First-principles data

1. perovskite SrTiO3 with 1 Ti replaced by Zr in a supercell of 8 formula units, no external stress: LDA (remark: not checked against measurements) formation energy relative to 0.875 perovskite SrTiO3 + 0.125 perovskite SrZrO3 46.7 meV per formula unit